{"compound": "Al₂In₂PSb₃", "space_group": "R3m", "method": "GGA-PBEsol", "Voigt–Reuss–Hill shear modulus [GPa]": 25.98, "modulus of elasticity (Hill average) [GPa]": 66.90, "elastic constant C11 [GPa]": 91.31, "elastic constant C12 [GPa]": 35.45, "elastic constant C13 [GPa]": 29.38, "elastic constant C33 [GPa]": 100.9}